We ran DFT-r2SCAN on Sc3RhPdPtGa3 (#174) and found that its wavelength (dip in reflectance) is 460 nm and its reflectance (dip in reflectance) is 44 %.
We ran DFT-r2SCAN on NbV2Mo (#123) and found that its wavelength (dip in reflectance) is 420 nm and its reflectance (dip in reflectance) is 55 %.
We ran DFT-r2SCAN on Sr2FeGa3 (#194) and found that its wavelength (dip in reflectance) is 440 nm and its reflectance (dip in reflectance) is 43 %.
We ran DFT-r2SCAN on BaCaRh2In4 (#38) and found that its wavelength (dip in reflectance) is 460 nm and its reflectance (dip in reflectance) is 46 %.
We ran DFT-r2SCAN on HfZr5Zn6 (#65) and found that its wavelength (dip in reflectance) is 420 nm and its reflectance (dip in reflectance) is 50 %.
We ran DFT-r2SCAN on full-Heusler LuPd2Sn and found that its wavelength (dip in reflectance) is 420 nm and its reflectance (dip in reflectance) is 25 %.
When Ho3Cu4Si4 (#71) is calculated with DFT-r2SCAN, the wavelength (dip in reflectance) is 540 nm and the reflectance (dip in reflectance) is 45 %.
We ran DFT-r2SCAN on ScPt3Al2 (P63/mmc) and found that its wavelength (dip in reflectance) is 510 nm and its reflectance (dip in reflectance) is 38 %.
We ran DFT-r2SCAN on Zr3ZnC2 (#194) and found that its wavelength (dip in reflectance) is 590 nm and its reflectance (dip in reflectance) is 31 %.
We ran r2SCAN+rVV10 on SrZnSb2 (#139) and found that its wavelength (dip in reflectance) is 630 nm and its reflectance (dip in reflectance) is 26 %.
We ran DFT-r2SCAN on Zr2CuGa3 (Fmmm) and found that its wavelength (dip in reflectance) is 460 nm and its reflectance (dip in reflectance) is 44 %.
When La4Ni3Bi8 (#115) is calculated with r2SCAN+rVV10, the wavelength (dip in reflectance) is 490 nm and the reflectance (dip in reflectance) is 40 %.
We ran DFT-r2SCAN on Ti2VIr (P4/mmm) and found that its wavelength (dip in reflectance) is 440 nm and its reflectance (dip in reflectance) is 48 %.
We ran r2SCAN+rVV10 on Ba6PSe2Cl3 (#12) and found that its wavelength (dip in reflectance) is 720 nm and its reflectance (dip in reflectance) is 1 %.
We ran DFT-r2SCAN on CaPd2AsP (#107) and found that its wavelength (dip in reflectance) is 450 nm and its reflectance (dip in reflectance) is 39 %.
We ran DFT-r2SCAN on LaRhPd (#74) and found that its wavelength (dip in reflectance) is 490 nm and its reflectance (dip in reflectance) is 51 %.
When Ba4YCu3O9 (#223) is calculated with DFT-r2SCAN, the wavelength (dip in reflectance) is 740 nm and the reflectance (dip in reflectance) is 5 %.
We ran DFT-r2SCAN on Hf4Ru3Zn (#47) and found that its wavelength (dip in reflectance) is 400 nm and its reflectance (dip in reflectance) is 46 %.
We ran DFT-r2SCAN on Mn3FeCo4 (P4/mmm) and found that its wavelength (dip in reflectance) is 700 nm and its reflectance (dip in reflectance) is 49 %.
When Rb5GaAs2 (R-3m) is calculated with r2SCAN+rVV10, the wavelength (dip in reflectance) is 720 nm and the reflectance (dip in reflectance) is 3 %.
We ran DFT-r2SCAN on NbCoRuGa (#216) and found that its wavelength (dip in reflectance) is 630 nm and its reflectance (dip in reflectance) is 47 %.
We ran DFT-r2SCAN on La2RuPN (#129) and found that its wavelength (dip in reflectance) is 670 nm and its reflectance (dip in reflectance) is 37 %.
We ran DFT-r2SCAN on BaN2 (#139) and found that its wavelength (dip in reflectance) is 630 nm and its reflectance (dip in reflectance) is 53 %.
When La4AuTe2Se (#10) is calculated with r2SCAN+rVV10, the wavelength (dip in reflectance) is 520 nm and the reflectance (dip in reflectance) is 18 %.
We ran DFT-r2SCAN on YSc5Pt6 (Cmmm) and found that its wavelength (dip in reflectance) is 420 nm and its reflectance (dip in reflectance) is 16 %.
When Ba3LaAg4 (P4/mmm) is calculated with DFT-r2SCAN, the wavelength (dip in reflectance) is 570 nm and the reflectance (dip in reflectance) is 32 %.
When YCu2Se3 (#12) is calculated with DFT-r2SCAN, the wavelength (dip in reflectance) is 660 nm and the reflectance (dip in reflectance) is 16 %.
When ScTi2SnN (P4/mmm) is calculated with DFT-r2SCAN, the wavelength (dip in reflectance) is 440 nm and the reflectance (dip in reflectance) is 41 %.
We ran DFT-r2SCAN on Ho2In (#194) and found that its wavelength (dip in reflectance) is 390 nm and its reflectance (dip in reflectance) is 40 %.
We ran DFT-r2SCAN on SrIr3Si2 (#74) and found that its wavelength (dip in reflectance) is 560 nm and its reflectance (dip in reflectance) is 37 %.
When Rh2BiSb (P-6m2) is calculated with DFT-r2SCAN, the wavelength (dip in reflectance) is 390 nm and the reflectance (dip in reflectance) is 36 %.
We ran DFT-r2SCAN on CaMg2Ru (#63) and found that its wavelength (dip in reflectance) is 660 nm and its reflectance (dip in reflectance) is 56 %.